Relaxed structures from a DFT study of Bi on Si's site next to N on Si's site in Si (Fd-3m)

They can include metastable forms and reference structures, such as a clean host or a free molecule. Learned potentials proposed many of the starting structures, and made any amorphous part.

A periodic cell (BiNSi254), relaxed in HSE06:
256
Lattice="-10.8781 10.8781 10.8781 10.8781 -10.8781 10.8781 10.8781 10.8781 -10.8781" pbc="T T T"
Si 10.895 8.176 -8.164
Si 9.544 6.825 -6.801
Si 5.45 5.468 -5.428
Si 8.159 8.167 -5.448
Si 5.439 10.878 -5.439
Si 9.537 4.087 -4.072
Si 6.806 6.818 -4.072
Si 12.243 6.793 -4.093
Si 9.512 9.524 -4.093
Si 6.797 12.241 -4.081
Si 4.08 14.963 -4.08
Si 4.113 4.145 -4.014
Si 10.859 8.14 -2.753
Si 5.45 2.731 -2.691
Si 16.32 2.723 -2.716
Si 8.155 5.436 -2.723
Si 13.595 5.436 -2.723
Si 2.716 5.476 -2.684
Si 5.429 8.167 -2.719
Si 8.155 10.876 -2.723
Si 5.442 13.601 -2.716
Si 4.078 1.359 -1.356
Si 20.39 1.364 -1.359
Si 12.243 4.066 -1.366
Si 9.51 6.791 -1.368
Si 14.951 6.796 -1.363
Si 6.785 9.524 -1.366
Si 12.207 9.488 -1.398
Si 4.076 12.242 -1.362
Si 9.515 12.232 -1.363
Si 4.083 17.671 -1.359
Si 9.544 1.358 -1.334
Si 6.806 4.087 -1.341
Si 4.077 6.825 -1.334
Si 10.895 -0.005 0.017
Si 2.712 2.721 0
Si 8.159 2.71 0.008
Si 13.604 2.716 0.002
Si 19.028 2.725 0.001
Si 5.429 5.44 0.008
Si 10.859 5.406 -0.019
Si 8.125 8.14 -0.019
Si 13.547 8.13 -0.029
Si 2.714 8.176 0.017
Si 10.848 10.828 -0.03
Si 5.434 10.885 0.002
Si 2.716 13.616 -0.018
Si 5.444 16.309 0.001
Si 12.207 6.761 1.329
Si 9.48 9.488 1.329
Si 1.36 12.245 1.349
Si 1.349 1.367 1.36
Si 6.796 1.353 1.362
Si 12.249 1.359 1.371
Si 17.674 1.361 1.358
Si 4.072 4.077 1.362
Si 9.512 4.066 1.365
Si 14.956 4.082 1.362
Si 1.353 6.802 1.362
Si 6.785 6.793 1.365
Si 4.078 9.53 1.371
Si 6.801 12.237 1.362
Si 4.08 14.955 1.358
Si 1.362 17.68 1.353
Si 2.726 0.007 2.715
Si 8.159 -0.004 2.721
Si 13.604 -0.004 2.726
Si 19.037 0.002 2.715
Si -0.018 2.738 2.716
Si 5.439 2.72 2.719
Si 10.88 2.716 2.726
Si 16.317 2.721 2.721
Si 2.714 5.44 2.722
Si 8.155 5.436 2.717
Si 13.589 5.442 2.711
Si 10.848 8.129 2.669
Si -0.007 8.16 2.722
Si 5.434 8.161 2.726
Si 2.715 10.885 2.726
Si 8.16 10.87 2.711
Si 0 13.599 2.712
Si 5.44 13.598 2.721
Si 2.721 16.318 2.715
Si -2.683 16.354 2.716
Si 9.512 -4.078 4.083
Si 14.956 -4.075 4.078
Si 6.796 -1.361 4.081
Si 12.227 -1.359 4.086
Si 17.674 -1.357 4.072
Si 1.371 -1.348 4.078
Si -1.362 1.364 4.077
Si 4.081 1.362 4.08
Si 9.516 1.357 4.083
Si 14.959 1.361 4.081
Si -4.081 4.085 4.081
Si 1.358 4.077 4.081
Si 6.797 4.078 4.082
Si 12.24 4.082 4.078
Si -1.359 6.793 4.083
Si 4.076 6.797 4.083
Si 9.515 6.796 4.073
Si 14.954 6.797 4.076
Si -4.085 9.516 4.09
Si 1.36 9.508 4.086
Si 6.801 9.521 4.078
Si -1.356 12.237 4.078
Si 4.08 12.24 4.081
Si 9.516 12.235 4.076
Si -4.014 15.023 4.113
Si 1.362 14.955 4.072
Si 5.442 -5.435 5.442
Si 2.726 -2.717 5.435
Si 8.15 -2.718 5.444
Si 13.59 -2.719 5.44
Si 0.002 0.007 5.435
Si 5.439 0.002 5.44
Si -2.716 2.723 5.442
Si 2.721 2.72 5.44
Si 8.162 2.723 5.442
Si 13.599 2.721 5.439
Si -5.44 5.44 5.438
Si 0.001 5.431 5.444
Si 5.442 5.443 5.442
Si 10.888 5.456 5.43
Si -2.718 8.147 5.434
Si 8.175 8.169 5.43
Si 0 10.871 5.44
Si 5.44 10.88 5.439
Si -2.691 13.609 5.45
Si 2.719 13.598 5.439
Si 0.008 16.318 5.43
Si 10.86 -0.003 5.457
Si 2.716 8.141 5.457
Si -5.303 10.846 5.575
Si 12.257 6.885 6.713
Si 9.604 9.538 6.713
Si 9.513 -6.796 6.801
Si 6.793 -4.07 6.811
Si 12.229 -4.079 6.801
Si 4.078 -1.357 6.801
Si 9.485 -1.356 6.829
Si 14.95 -1.357 6.796
Si 1.362 1.359 6.801
Si 6.797 1.361 6.804
Si 12.236 1.361 6.796
Si -1.351 4.074 6.81
Si 4.08 4.079 6.804
Si 9.527 4.091 6.793
Si -4.077 6.794 6.801
Si 1.363 6.766 6.829
Si 6.81 6.808 6.793
Si -6.788 9.516 6.793
Si -1.36 9.511 6.801
Si 4.08 9.517 6.796
Si 1.362 12.231 6.796
Si 6.804 12.24 6.798
Si 4.082 14.956 6.797
Si -4.014 12.273 6.864
Si 13.597 5.488 8.108
Si 10.894 8.175 8.13
Si 8.207 10.878 8.108
Si 8.153 -5.434 8.163
Si 5.429 -2.709 8.175
Si 10.865 -2.718 8.165
Si 2.711 -0.008 8.161
Si 8.108 0 8.207
Si 13.593 0.002 8.159
Si 0.01 2.71 8.175
Si 5.438 2.719 8.16
Si 10.879 2.725 8.15
Si -2.715 5.434 8.163
Si 2.719 5.389 8.207
Si 8.163 5.444 8.153
Si -5.444 8.147 8.16
Si 0.001 8.146 8.165
Si 5.444 8.16 8.15
Si -2.683 10.875 8.195
Si 2.721 10.874 8.159
Si 0.008 13.589 8.159
Si 6.793 -6.787 9.527
Si 12.23 -6.796 9.518
Si 9.498 -4.068 9.529
Si 12.231 -1.357 9.521
Si 4.076 1.357 9.516
Si 9.519 1.364 9.512
Si -4.068 4.074 9.527
Si 6.801 4.082 9.513
Si 12.241 4.11 9.485
Si -1.349 6.779 9.529
Si 4.083 6.8 9.512
Si 9.529 6.81 9.498
Si -4.077 9.511 9.518
Si 1.362 9.512 9.521
Si 6.829 9.522 9.485
Si 4.083 12.236 9.516
Si 6.713 -1.34 9.604
Si 1.379 3.994 9.604
Si 5.429 -5.422 10.888
Si 10.865 -5.432 10.879
Si 8.13 -2.703 10.894
Si 10.871 0.003 10.879
Si -2.703 2.711 10.888
Si 8.16 2.715 10.866
Si 0.016 5.411 10.894
Si 5.434 5.441 10.866
Si 10.879 5.446 10.865
Si -2.713 8.146 10.879
Si -8.156 8.16 10.871
Si 2.722 8.152 10.879
Si 8.165 8.16 10.865
Si -5.438 10.871 10.878
Si 5.457 10.875 10.86
Si 5.293 0.011 10.998
Si 2.73 2.574 10.998
Si 9.485 -6.768 12.241
Si 9.507 -1.352 12.245
Si 6.793 1.371 12.235
Si 4.09 4.074 12.235
Si 9.518 4.082 12.23
Si -4.049 6.766 12.241
Si 1.367 6.788 12.245
Si 6.801 6.799 12.23
Si -6.792 9.508 12.238
Si -1.358 9.512 12.24
Si 4.086 9.519 12.227
Si 9.521 9.521 12.231
Si 6.713 -3.993 12.257
Si 3.699 -1.261 12.336
Si 1.457 0.981 12.336
Si -1.274 3.994 12.257
N 2.233 -0.485 13.112
Si 8.108 -5.39 13.597
Si 5.293 -2.599 13.608
Si 8.145 0.008 13.605
Si 0.12 2.574 13.608
Si 5.575 2.856 13.565
Si -2.671 5.389 13.597
Si 2.727 5.426 13.605
Si -5.421 8.141 13.594
Si 0.001 8.152 13.6
Si 5.44 8.159 13.59
Si 1.457 -1.262 14.578
Bi 3.952 1.232 14.829
Si -4.075 4.079 14.959
Si 1.357 4.074 14.968
Si -6.795 6.797 14.955
Si 2.73 -2.599 16.171
Si 0.12 0.011 16.171
Si -2.719 2.719 16.316
Si -0.012 5.44 16.312
Si 2.687 2.855 16.452
Si 1.357 1.371 17.671
Si 2.727 0.008 19.023
Si -0.012 2.715 19.038
Si 1.367 -1.352 20.385
Si 0.001 0.003 21.749

A periodic cell (BiNSi254), relaxed in DD-r2SCAN (8.5% exact exchange):
256
Lattice="-10.8755 10.8755 10.8755 10.8755 -10.8755 10.8755 10.8755 10.8755 -10.8755" pbc="T T T"
Si 10.891 8.173 -8.163
Si 9.54 6.822 -6.8
Si 5.447 5.466 -5.428
Si 8.156 8.164 -5.448
Si 9.533 4.085 -4.072
Si 6.803 6.815 -4.072
Si 12.239 6.79 -4.092
Si 9.508 9.521 -4.092
Si 6.794 12.237 -4.081
Si 4.078 14.958 -4.08
Si 4.11 4.143 -4.014
Si 10.855 8.137 -2.752
Si 5.447 2.729 -2.691
Si 16.315 2.721 -2.716
Si 8.152 5.434 -2.723
Si 13.591 5.433 -2.723
Si 2.714 5.473 -2.683
Si 5.427 8.164 -2.719
Si 8.151 10.873 -2.723
Si 5.439 13.597 -2.716
Si 4.076 1.358 -1.356
Si 20.383 1.362 -1.359
Si 12.239 4.064 -1.366
Si 9.506 6.788 -1.368
Si 14.946 6.793 -1.364
Si 6.782 9.521 -1.366
Si 12.203 9.485 -1.398
Si 4.074 12.238 -1.362
Si 9.511 12.228 -1.364
Si 4.08 17.665 -1.359
Si 9.54 1.356 -1.334
Si 6.803 4.085 -1.341
Si 4.074 6.822 -1.334
Si 10.891 -0.006 0.017
Si 2.71 2.719 -0.001
Si 8.156 2.709 0.008
Si 13.599 2.714 0.002
Si 19.022 2.723 0.001
Si 5.427 5.438 0.008
Si 10.855 5.404 -0.02
Si 8.122 8.137 -0.02
Si 13.542 8.126 -0.031
Si 2.712 8.173 0.017
Si 10.844 10.824 -0.031
Si 5.432 10.881 0.002
Si 2.714 13.611 -0.018
Si 5.441 16.304 0.001
Si 12.203 6.758 1.329
Si 9.476 9.485 1.329
Si 1.358 12.241 1.349
Si 1.348 1.366 1.359
Si 6.793 1.351 1.361
Si 12.245 1.357 1.37
Si 17.669 1.36 1.357
Si 4.069 4.075 1.361
Si 9.508 4.064 1.364
Si 14.951 4.079 1.361
Si 1.352 6.799 1.361
Si 6.782 6.79 1.364
Si 4.075 9.526 1.37
Si 6.797 12.233 1.361
Si 4.078 14.95 1.357
Si 1.36 17.674 1.353
Si 2.724 0.005 2.714
Si 8.156 -0.006 2.72
Si 13.599 -0.005 2.725
Si 19.031 0.001 2.714
Si -0.019 2.736 2.715
Si 5.436 2.718 2.718
Si 10.876 2.714 2.725
Si 16.312 2.719 2.72
Si 2.713 5.437 2.72
Si 8.151 5.433 2.716
Si 13.584 5.439 2.71
Si 10.844 8.126 2.667
Si -0.008 8.157 2.721
Si 5.432 8.158 2.725
Si 2.713 10.881 2.725
Si 8.157 10.866 2.71
Si -0.002 13.595 2.711
Si 5.437 13.594 2.72
Si -2.684 16.349 2.715
Si 2.719 16.313 2.714
Si 9.508 -4.078 4.081
Si 14.951 -4.075 4.077
Si 6.793 -1.362 4.079
Si 12.223 -1.36 4.085
Si 17.668 -1.358 4.07
Si 1.369 -1.349 4.076
Si -1.363 1.363 4.075
Si 4.079 1.361 4.078
Si 9.512 1.356 4.082
Si 14.954 1.359 4.08
Si -4.081 4.083 4.079
Si 1.356 4.075 4.079
Si 6.794 4.076 4.08
Si 12.236 4.079 4.077
Si -1.36 6.79 4.081
Si 4.074 6.794 4.082
Si 9.511 6.793 4.071
Si 14.949 6.795 4.075
Si -4.085 9.511 4.088
Si 1.358 9.505 4.085
Si 6.797 9.518 4.077
Si -1.357 12.233 4.077
Si 4.077 12.236 4.08
Si 9.513 12.231 4.075
Si -4.015 15.018 4.111
Si 1.36 14.95 4.07
Si 5.439 -5.435 5.44
Si 2.724 -2.717 5.433
Si 8.147 -2.718 5.442
Si 13.585 -2.72 5.438
Si 0.001 0.005 5.433
Si 5.436 0.001 5.438
Si 16.311 -0.001 5.437
Si -2.717 2.721 5.44
Si 2.719 2.718 5.438
Si 8.158 2.721 5.44
Si 13.594 2.719 5.437
Si 0 5.429 5.442
Si 5.439 5.44 5.44
Si 10.884 5.453 5.428
Si -2.719 8.143 5.433
Si 8.171 8.165 5.428
Si -0.002 10.867 5.438
Si 5.437 10.876 5.437
Si -2.692 13.604 5.448
Si 2.717 13.593 5.437
Si 0.007 16.313 5.428
Si 10.856 -0.004 5.455
Si 2.714 8.138 5.455
Si -5.302 10.839 5.575
Si 12.252 6.881 6.713
Si 9.599 9.534 6.713
Si 9.509 -6.796 6.799
Si 6.79 -4.07 6.808
Si 12.225 -4.079 6.799
Si 4.076 -1.358 6.798
Si 9.482 -1.357 6.826
Si 14.945 -1.358 6.794
Si 1.36 1.358 6.798
Si 6.794 1.36 6.802
Si 12.232 1.36 6.794
Si -1.352 4.072 6.808
Si 4.078 4.076 6.802
Si 9.524 4.089 6.791
Si -4.078 6.791 6.799
Si 1.361 6.764 6.826
Si 6.807 6.805 6.791
Si -6.788 9.511 6.792
Si -1.361 9.507 6.799
Si 4.078 9.514 6.794
Si 1.36 12.227 6.794
Si 6.801 12.236 6.795
Si 4.079 14.951 6.795
Si -4.015 12.267 6.862
Si 10.875 2.723 8.148
Si 13.592 5.484 8.107
Si 5.441 8.157 8.148
Si 10.89 8.172 8.128
Si 8.202 10.874 8.107
Si 8.15 -5.434 8.16
Si 5.427 -2.71 8.172
Si 10.861 -2.718 8.163
Si 2.709 -0.009 8.158
Si 8.106 -0.001 8.203
Si 13.588 0.001 8.157
Si 0.008 2.709 8.172
Si 5.435 2.717 8.157
Si -2.716 5.432 8.16
Si 2.717 5.388 8.203
Si 8.159 5.441 8.151
Si -5.444 8.143 8.158
Si 0 8.143 8.163
Si -2.684 10.872 8.193
Si 2.719 10.87 8.157
Si 0.007 13.584 8.157
Si 6.79 -6.786 9.525
Si 12.225 -6.795 9.515
Si 9.494 -4.068 9.527
Si 12.227 -1.358 9.518
Si 4.074 1.356 9.514
Si 9.516 1.362 9.509
Si -4.068 4.072 9.525
Si 6.798 4.08 9.51
Si 12.236 4.107 9.483
Si -1.35 6.776 9.527
Si 4.08 6.798 9.509
Si 9.526 6.807 9.495
Si -4.077 9.507 9.515
Si 1.36 9.509 9.518
Si 6.825 9.518 9.483
Si 4.081 12.232 9.513
Si 6.712 -1.342 9.6
Si 1.376 3.994 9.6
Si 5.427 -5.422 10.885
Si 10.861 -5.432 10.876
Si 8.127 -2.704 10.891
Si 10.867 0.002 10.876
Si -2.704 2.709 10.885
Si 8.157 2.714 10.862
Si 0.014 5.409 10.891
Si 5.432 5.439 10.862
Si 10.875 5.444 10.862
Si -2.714 8.143 10.876
Si 2.72 8.149 10.876
Si -8.155 8.157 10.868
Si 8.162 8.157 10.862
Si -5.438 10.867 10.875
Si 5.454 10.872 10.857
Si 5.292 0.009 10.993
Si 2.727 2.574 10.993
Si 9.482 -6.768 12.237
Si 9.504 -1.353 12.242
Si 6.791 1.369 12.23
Si 4.087 4.073 12.23
Si 9.514 4.08 12.226
Si -4.05 6.764 12.237
Si 1.365 6.786 12.242
Si 6.798 6.796 12.226
Si -6.792 9.505 12.234
Si -1.358 9.509 12.237
Si 4.084 9.515 12.224
Si 9.517 9.518 12.228
Si 6.712 -3.995 12.253
Si 3.698 -1.264 12.33
Si 1.454 0.98 12.33
Si -1.277 3.994 12.253
N 2.232 -0.486 13.108
Si 8.106 -5.391 13.593
Si 5.292 -2.601 13.604
Si 8.142 0.006 13.601
Si 0.117 2.574 13.604
Si 5.574 2.856 13.558
Si -2.673 5.388 13.593
Si 2.725 5.424 13.601
Si -5.422 8.138 13.591
Si -0.001 8.149 13.597
Si 5.437 8.156 13.586
Si 1.454 -1.264 14.575
Bi 3.953 1.235 14.829
Si -4.075 4.076 14.955
Si 1.354 4.073 14.964
Si -6.795 6.794 14.951
Si 2.727 -2.601 16.168
Si 0.117 0.009 16.168
Si 5.435 -5.437 16.312
Si -2.719 2.717 16.312
Si -0.014 5.439 16.308
Si 2.682 2.855 16.45
Si 1.354 1.369 17.667
Si 2.725 0.006 19.018
Si -0.014 2.714 19.033
Si 1.365 -1.353 20.38
Si -0.001 0.002 21.744

A periodic cell (BiNSi254), relaxed in r2SCAN:
256
Lattice="-10.8885 10.8885 10.8885 10.8885 -10.8885 10.8885 10.8885 10.8885 -10.8885" pbc="T T T"
Si 10.904 8.183 -8.172
Si 9.551 6.83 -6.808
Si 8.165 8.174 -5.454
Si 5.453 5.472 -5.434
Si 9.544 4.089 -4.077
Si 6.811 6.823 -4.077
Si 12.253 6.798 -4.097
Si 9.52 9.532 -4.097
Si 6.802 12.251 -4.085
Si 4.083 14.976 -4.085
Si 4.114 4.147 -4.019
Si 10.868 8.147 -2.755
Si 5.453 2.732 -2.694
Si 16.334 2.724 -2.719
Si 8.161 5.44 -2.726
Si 13.607 5.44 -2.727
Si 2.717 5.48 -2.686
Si 5.433 8.174 -2.722
Si 8.161 10.886 -2.727
Si 5.446 13.613 -2.719
Si 4.081 1.359 -1.358
Si 20.407 1.364 -1.36
Si 12.253 4.069 -1.368
Si 9.518 6.796 -1.37
Si 14.964 6.801 -1.365
Si 6.79 9.532 -1.368
Si 12.218 9.497 -1.4
Si 9.522 12.242 -1.365
Si 4.079 12.253 -1.364
Si 4.085 17.686 -1.36
Si 9.551 1.358 -1.336
Si 6.811 4.089 -1.343
Si 4.079 6.83 -1.336
Si 10.904 -0.006 0.017
Si 2.713 2.722 -0.001
Si 8.165 2.712 0.008
Si 13.615 2.717 0.002
Si 19.045 2.727 0.001
Si 5.433 5.444 0.008
Si 10.868 5.411 -0.019
Si 8.132 8.147 -0.02
Si 13.558 8.136 -0.03
Si 2.715 8.183 0.017
Si 10.857 10.837 -0.031
Si 5.438 10.894 0.002
Si 2.718 13.627 -0.018
Si 5.448 16.324 0.001
Si 12.218 6.766 1.33
Si 9.488 9.497 1.33
Si 1.35 1.367 1.361
Si 6.801 1.353 1.363
Si 12.259 1.359 1.372
Si 17.69 1.362 1.359
Si 4.074 4.079 1.363
Si 9.52 4.069 1.366
Si 14.969 4.084 1.363
Si 1.354 6.807 1.363
Si 6.79 6.798 1.366
Si 4.08 9.538 1.372
Si 6.805 12.248 1.363
Si 1.36 12.256 1.351
Si 4.083 14.968 1.359
Si 1.362 17.696 1.355
Si 2.727 0.006 2.718
Si 8.165 -0.005 2.724
Si 13.615 -0.005 2.728
Si 19.054 0.001 2.717
Si -0.019 2.739 2.719
Si 5.443 2.721 2.722
Si 10.889 2.717 2.728
Si 16.331 2.722 2.723
Si 2.716 5.444 2.724
Si 8.161 5.44 2.719
Si 13.601 5.445 2.713
Si 10.857 8.136 2.67
Si -0.008 8.166 2.724
Si 5.438 8.168 2.728
Si 2.717 10.894 2.728
Si 8.166 10.88 2.713
Si -0.002 13.611 2.714
Si 5.444 13.61 2.723
Si 2.723 16.332 2.717
Si -2.687 16.368 2.719
Si 9.519 -4.082 4.086
Si 14.969 -4.08 4.082
Si 1.371 -1.351 4.081
Si 6.801 -1.363 4.084
Si 12.238 -1.362 4.09
Si 17.689 -1.36 4.075
Si -1.365 1.364 4.08
Si 4.084 1.363 4.083
Si 9.524 1.358 4.087
Si 14.972 1.361 4.085
Si -4.086 4.087 4.084
Si 1.358 4.08 4.084
Si 6.802 4.081 4.085
Si 12.25 4.084 4.082
Si -1.361 6.797 4.086
Si 4.079 6.802 4.087
Si 9.522 6.801 4.076
Si 14.967 6.803 4.08
Si -4.089 9.522 4.093
Si 1.36 9.517 4.09
Si 6.805 9.529 4.082
Si -1.359 12.248 4.082
Si 9.524 12.246 4.08
Si 4.082 12.251 4.085
Si -4.02 15.035 4.115
Si 1.362 14.968 4.075
Si 5.446 -5.442 5.447
Si 2.727 -2.72 5.439
Si 8.156 -2.721 5.449
Si 13.602 -2.723 5.445
Si 0.001 0.005 5.439
Si 5.443 0.001 5.445
Si 16.331 -0.001 5.444
Si -2.72 2.724 5.447
Si 2.722 2.721 5.445
Si 8.168 2.724 5.447
Si 13.611 2.722 5.444
Si 0 5.435 5.449
Si 5.446 5.447 5.447
Si 10.897 5.46 5.434
Si -2.721 8.152 5.439
Si 8.181 8.175 5.434
Si -0.002 10.88 5.445
Si 5.444 10.889 5.444
Si 2.721 13.61 5.444
Si 0.007 16.333 5.434
Si 10.869 -0.004 5.461
Si 2.718 8.148 5.461
Si -2.695 13.62 5.454
Si -5.307 10.849 5.582
Si 12.266 6.888 6.721
Si 9.609 9.545 6.722
Si 9.52 -6.804 6.807
Si 6.798 -4.075 6.816
Si 12.24 -4.084 6.807
Si 4.081 -1.359 6.807
Si 9.494 -1.359 6.834
Si 14.963 -1.36 6.802
Si 1.362 1.359 6.806
Si 6.803 1.362 6.81
Si 12.246 1.362 6.802
Si -1.353 4.077 6.816
Si 4.083 4.081 6.81
Si 9.535 4.094 6.799
Si -4.082 6.799 6.807
Si 1.363 6.772 6.834
Si 6.815 6.814 6.799
Si -6.796 9.522 6.801
Si -1.363 9.519 6.807
Si 4.083 9.525 6.802
Si 1.362 12.242 6.802
Si 6.809 12.25 6.804
Si 4.084 14.969 6.803
Si -4.02 12.282 6.869
Si 13.609 5.491 8.117
Si 10.902 8.181 8.138
Si 8.212 10.887 8.117
Si 8.159 -5.441 8.17
Si 5.433 -2.713 8.182
Si 10.874 -2.721 8.172
Si 2.712 -0.009 8.168
Si 8.116 -0.001 8.213
Si 13.604 0.001 8.166
Si 0.008 2.712 8.182
Si 5.442 2.721 8.167
Si 10.889 2.727 8.158
Si -2.719 5.438 8.17
Si 2.72 5.395 8.213
Si 8.169 5.448 8.16
Si -5.45 8.152 8.168
Si 0 8.153 8.172
Si 5.448 8.167 8.158
Si -2.687 10.885 8.202
Si 2.723 10.883 8.166
Si 0.007 13.601 8.166
Si 6.798 -6.795 9.536
Si 12.24 -6.803 9.527
Si 9.506 -4.073 9.538
Si 12.242 -1.359 9.529
Si 4.079 1.357 9.525
Si 9.528 1.364 9.52
Si -4.073 4.077 9.536
Si 6.806 4.085 9.521
Si 12.251 4.112 9.495
Si -1.352 6.785 9.538
Si 4.085 6.806 9.52
Si 9.537 6.815 9.507
Si -4.082 9.519 9.527
Si 1.362 9.521 9.529
Si 6.833 9.53 9.495
Si 4.085 12.246 9.525
Si 6.721 -1.344 9.611
Si 1.377 3.999 9.611
Si 5.433 -5.429 10.898
Si 10.874 -5.438 10.889
Si 8.137 -2.707 10.903
Si 10.88 0.002 10.889
Si -2.708 2.712 10.898
Si 8.167 2.717 10.875
Si 0.014 5.416 10.903
Si 5.438 5.446 10.875
Si 10.888 5.45 10.875
Si -8.165 8.166 10.881
Si -2.717 8.153 10.889
Si 2.723 8.159 10.889
Si 8.171 8.167 10.875
Si -5.445 10.88 10.888
Si 5.46 10.885 10.87
Si 5.299 0.009 11.006
Si 2.73 2.578 11.006
Si 6.8 1.371 12.244
Si 4.092 4.079 12.244
Si 9.526 4.085 12.241
Si 6.806 6.804 12.241
Si -6.8 9.517 12.249
Si 4.089 9.527 12.239
Si 9.528 9.529 12.243
Si 9.494 -6.777 12.252
Si 6.721 -4 12.267
Si 9.515 -1.354 12.256
Si 3.706 -1.267 12.344
Si 1.455 0.984 12.344
Si -1.279 3.999 12.267
Si -4.055 6.772 12.252
Si 1.367 6.794 12.256
Si -1.36 9.521 12.251
N 2.235 -0.486 13.124
Si 8.116 -5.398 13.61
Si 5.299 -2.605 13.62
Si 8.152 0.006 13.617
Si 0.116 2.578 13.619
Si 5.581 2.86 13.572
Si -2.677 5.395 13.61
Si 2.728 5.43 13.617
Si -5.428 8.148 13.607
Si -0.001 8.159 13.613
Si 5.444 8.165 13.603
Si 1.455 -1.267 14.595
Bi 3.954 1.232 14.843
Si -4.08 4.081 14.973
Si 1.355 4.079 14.982
Si -6.803 6.802 14.969
Si 2.73 -2.605 16.189
Si 0.116 0.009 16.189
Si 5.442 -5.444 16.331
Si -2.722 2.721 16.331
Si -0.015 5.446 16.328
Si 2.682 2.86 16.47
Si 1.355 1.371 17.689
Si 2.728 0.006 19.041
Si -0.015 2.717 19.057
Si 1.367 -1.354 20.405
Si -0.001 0.002 21.77
